Computed values

LDA predicts that a two-dimensional crystal of ZnSnO3 (zinc metastannate) (parallel-stacked bilayer, O on top of Zn) has a binding energy of the two layers of 0.745 J/m².